| formula | space group | system | functional | remark | result |
|---|---|---|---|---|---|
| RhRuZrMg | P$\bar{4}$2m, no. 111 | - | HSEsol+SOC | - | density of states within about 0.4 eV of the Fermi level 0.371 states/eV per atom |
| Ga$_{4}$InP$_{2}$Sb$_{3}$ | Imm2, no. 44 | - | r²SCAN | - | volume 26.2 Å³/atom |
| Mo$_{4}$Ti$_{3}$ | I4/mmm, no. 139 | under an applied pressure of 5 GPa | r²SCAN | - | change in volume -2.604 % |
| AlIn$_{3}$ScN$_{5}$ | Imm2, no. 44 | (001) in-plane biaxial strain of +1% | GAM | - | volume 14.9 Å³/atom |
| LiPtSr$_{2}$ | R3m, no. 160 | fixed Sr$_{2}$PtZn cell | r²SCAN | doubtful | mean Fermi velocity 4.469 10⁵ m/s |
| Ni3P-type Ta$_{3}$Ge | - | - | PET-MAD-S 1.6 (machine-learned potential) | - | shear modulus (Hill average) 77.48 GPa; Young's modulus (Hill average) 203.3 GPa; elastic constant C11 270.3 GPa; elastic constant C12 149.2 GPa; elastic constant C13 117.4 GPa; elastic constant C33 311.9 GPa |
| Mn2W3Sn | Cmmm | - | r²SCAN | - | density of states within about 0.2 eV of the Fermi level 0.464 states/eV per atom; spin polarisation near the Fermi level -10.12 %; largest spin moment on one atom 3.551 μB |
| Pt$_{3}$Co$_{4}$ | Imm2, no. 44 | - | PBEsol | - | formation energy -0.03 eV/atom |
| Ag$_{5}$Ta | P$\bar{6}$2m, no. 189 | - | PBEsol | - | density of states within about 0.2 eV of the Fermi level 0.421 states/eV per atom |
| PdPtMoSi$_{3}$ | P4mm, no. 99 | under an applied pressure of 20 GPa | r²SCAN | - | density of states within about 0.2 eV of the Fermi level 0.604 states/eV per atom |
| La5As4Bi | I4/mmm | -3% uniaxial strain along [110] | PBEsol | - | density of states within about 0.2 eV of the Fermi level 0.117 states/eV per atom; energy relative to the unstrained cell 14.97 meV/atom; uniaxial stress, positive in tension -5.583 GPa |
| trirutile-type TiLi$_{2}$F$_{6}$ | - | under an applied pressure of 3 GPa | GW (G0W0 from HSE06) | - | theoretical smallest direct gap 9.626 eV |